Simulation summary

HSEsol predicts that TaWS$_3$Se in Pm has a DOS near E$_F$ (about ±0.4 eV) of 0.309 states/eV per atom.

LDA gives a Ga atom occupying a Ge lattice site in Mn$_2$Ni$_3$Ge in R$\bar{3}$m (site fraction 1/4) a DOS near E$_F$ (about ±0.4 eV) of 0.655 states/eV per atom, a spin polarization around the Fermi energy of -24.71 %, a net magnetic moment of the simulation cell (spin only) of 34.79 μB and a highest spin moment of any atom of 3.909 μB.

PBEsol gives a neutral Cu-on-Ga antisite defect in CuGaSn$_2$O$_6$ in R3 (40-atom simulation cell) (remark: doubtful: a missing or small moment may come from starting with too little spin, or none) a DOS near E$_F$ (about ±0.4 eV) of 0.661 states/eV per atom.

r2SCAN+rVV10 gives TiTaWMo in F$\bar{4}$3m a DOS near E$_F$ (about ±0.4 eV) of 1.147 states/eV per atom.

HSE12 gives a neutral missing Ca atom in Ca$_3$LaY$_3$Te$_8$ in R$\bar{3}$m (30-atom simulation cell) a DOS near E$_F$ (about ±0.4 eV) of 0.231 states/eV per atom.

PBEsol gives a Fe atom occupying a Cu lattice site (site 2 of 2) in Cu$_3$V$_2$O$_8$ in P2$_1$/c (site fraction 1/6) (remark: not the ground state; doubtful: the moment doesn't fit the electron count, so bands are partly filled on this k-mesh) a DOS near E$_F$ (about ±0.4 eV) of 0.308 states/eV per atom, a spin polarization around the Fermi energy of -44.48 %, a net magnetic moment of the simulation cell (spin only) of 8.823 μB and a highest spin moment of any atom of 3.646 μB.

HSE06 gives a Si atom occupying a Mn lattice site (next to 6 Al and 6 Mn) in γ2-Mn$_5$Al$_8$ (site fraction 1/10) a DOS near E$_F$ (about ±0.4 eV) of 0.360 states/eV per atom, a spin polarization around the Fermi energy of -19.10 %, a net magnetic moment of the simulation cell (spin only) of 31.27 μB and a highest spin moment of any atom of 4.045 μB.

WC gives a Zn atom occupying a Pt lattice site in PtPdAgGa in P4mm (doped with 25% zinc) a DOS near E$_F$ (about ±0.4 eV) of 0.328 states/eV per atom.

LDA predicts that a Re atom occupying a Si lattice site in fluorite-type CoSi$_2$ in Fm$\bar{3}$m (site fraction 1/16) has a DOS near E$_F$ (about ±0.4 eV) of 0.318 states/eV per atom.

BLYP gives ordered TiTa$_{0.5}$Nb$_{0.5}$Al$_5$Hg in Pmm2 (pair in the close arrangement) a DOS near E$_F$ (about ±0.4 eV) of 0.515 states/eV per atom.

r2SCAN predicts that an As atom occupying a Si lattice site (5-fold site) in Mg$_5$Si$_3$ in Fmmm (site fraction 1/12) has a DOS near E$_F$ (about ±0.4 eV) of 0.280 states/eV per atom.

optB88-vdW predicts that ZrTiB in Cm has a DOS near E$_F$ (about ±0.4 eV) of 0.870 states/eV per atom.